DFT results

| Compound | Space group | Case | Functional | Remark | Result |
|---|---|---|---|---|---|
| InAl2As3 | Pmn21 | - | r²SCAN | - | volume 25 Å³/atom |
| ZrIrCuIn | F-43m | - | optB86b-vdW | - | lowest optical phonon at the zone centre (negative if imaginary) 92.34 cm⁻¹ |
| CuGeNO | Pmmn | - | RPA@r2SCAN | - | formation energy -0.3 eV/atom |
| MgTi2Ir3 | P4/mmm | - | SevenNet-l3i5 (machine-learned potential) | - | shear modulus (Hill average) 60.80 GPa; Young's modulus (Hill average) 164.5 GPa; elastic constant C11 249.8 GPa; elastic constant C12 157.3 GPa; elastic constant C13 159.7 GPa; elastic constant C33 222.1 GPa |
| CaCu2SiP | I4mm | - | HSE | - | bulk modulus 93 GPa |
| CuAlTe2 | Pm | - | rev-vdW-DF2+U | doubtful | mean electron effective mass 0.20 m_e |
| La2CdO2 | I4/mmm | - | vdW-DF3-opt1 | without LO-TO splitting | highest zone-center phonon frequency 392 cm-1 |
| Be2PN3 | Cmc21 | at 10 GPa | TASK | - | calculated smallest direct gap 6.321 eV |
| YCuGe | P63mc | on the lattice of YAuGe | HSE | without LO-TO splitting | highest zone-center phonon frequency 196 cm-1 |
| CsHf2N3 | P-3m1 | - | r²SCAN | - | volume 15 Å³/atom |
| Ca2GeSiN4 | I-4 | - | MACE-MPA-0+D3(BJ) (machine-learned potential) | - | lowest optical phonon at the zone centre (negative if imaginary) 145.7 cm⁻¹ |
| ScGaN2 | P-3m1 | - | PET-OMAD-S (machine-learned potential) | - | volume 10 Å³/atom |
| CsPbBiI6 | P312 | - | HISS | - | calculated smallest direct gap 3.679 eV |
| MgRh2Zn | Fm-3m | - | GGA-PBEsol | - | volume 14 Å³/atom |
| RbHgScF6 | P312 | - | GGA-PBEsol | - | mean electron effective mass 0.90 m_e |
| TiIrRhCu | F-43m | - | r2SCAN+SOC | - | volume 14 Å³/atom |
| CrAl5 | P6322 | - | GGA-PBEsol | without LO-TO splitting | highest zone-center phonon frequency 438 cm-1 |
| CsLi2Sb | R-3m | - | GGA-PBEsol | - | density 3.574 g/cm³; mean distance to the nearest neighbour 2.941 Å; lattice constant a 4.773 Å; lattice constant c 18.97 Å; mean distance from the Sb site to its 6 nearest neighbours 2.771 Å |
| BaHOBr | P63mc | - | LAK | - | volume 24 Å³/atom |
| BaSr3Sn2Te6 | Cm | - | GGA-PBEsol | - | volume 36 Å³/atom |
| CdSbCl | P21/m | - | optB88-vdW | - | mean electron effective mass 0.18 m_e |
| YPdHgGe2 | I-4m2 | on the lattice of YPdZnGe2 | BEEF-vdW | - | density of states within about 0.2 eV of the Fermi level 0.228 states/eV per atom |
| CdZn5Te6 | R3m | - | HSE | - | calculated band gap 1.9 eV |
| Ga2CO | P-4m2 | - | HSE | - | highest zone-centre vibration of the computed cell 772.5 cm⁻¹ |